Calculated properties

[LDA] In2SbP (P-4m2): energy of mixing ΔE_mix (reference states: InP and InSb, both in space group F-43m) = 48.68 meV atom⁻¹